| compound | case | functional | remark | Zr 3d5/2 core ionization energy (relative to the vacuum level of the surface with no adsorbate, calibrated using one experimental peak) [eV] |
|---|---|---|---|---|
| hydroxyl-covered monoclinic ZrO2(-111) with a bridging OH density of 4.5 × 10¹⁴ cm⁻² | surface Zr atom (bonded to 6 O, and to O of the adsorbate; 1.6 Å below the adsorbate-free surface's top heavy atom; one of 2 alike) beside intact adsorbed HCOOH, coverage 0.75 per nm² | r²SCAN ΔSCF on r²SCAN+rVV10 geometries | its lab check passed, but had no case like this; its calibration, in a metal, may not carry over; at best metastable, as a reacted form is lower; a bond of the surface opens; less sure for a transition metal in a compound | 186.31 |